Simulation summary

r²SCAN run on metastable Al₃Sc(111)/N-terminated wurtzite AlN(0001̄) coincidence interface with Cl substituting for Sc, Γ = 1/1.16 atoms/nm², 4:13 interface supercell, twisted by 13.9°, AlN lattice strained 3.2% and 3.2% (remark: not checked against measurements; an idealized interface, with no sites tried inside the AlN; the clean interface may be only metastable; the solute relaxes over 1 Å off that site) finished: ΔE_seg for the lowest-energy segregation site, bulk Al₃Sc substitutional reference (negative = attractive) = -3.82 eV
r2SCAN+rVV10 run on Ru substituting for Sc at the coincidence interface of Al3Sc(111) with two sheets of graphene, substituting on the most compressed Sc site, one solute atom per 0.87 nm², matched at 3:16 surface cells, rotated by 30°, graphene strained by 1.8% and 1.8% (remark: not checked against measurements; an idealized interface, with no sites tried inside the graphene) finished: solute segregation energy, referenced to a substitutional site in bulk Al₃Sc (negative values favour segregation) = -0.78 eV
GGA-PBEsol run on W substituting for Al at the Σ3 (112)[1-10] symmetric tilt grain boundary in L12 Al3Sc, one solute atom per 1.64 nm² (remark: not checked against measurements; the solute relaxes over 1 Å off that site) finished: ΔE_seg for the lowest-energy segregation site, bulk Al₃Sc substitutional reference (negative = attractive) = -0.50 eV
RPBE run on Co occupying Al sites at the coincidence-lattice interface of Al₃Sc(111) against N-terminated TaN(0001) (WC structure), Γ = 1/0.87 atoms/nm², 1:4 interface supercell, twisted by 0°, TaN lattice strained -1.6% and -1.6% (remark: not checked against measurements; an idealized interface, with no sites tried inside the TaN) finished: ΔE_seg for the lowest-energy segregation site, bulk Al₃Sc substitutional reference (negative = attractive) = -0.07 eV
r²SCAN run on Sc-site Mn at the commensurate Al₃Sc(111)/TiN(111) heterointerface, N-terminated on the TiN side, most compressed Sc site, solute density 1/0.87 nm⁻², coincidence cell 1:4, twist 0°, ε(TiN) = -3.4%, -3.4% (remark: not checked against measurements; an idealized interface, with no sites tried inside the TiN) finished: solute segregation energy, referenced to a substitutional site in bulk Al₃Sc (negative values favour segregation) = -0.15 eV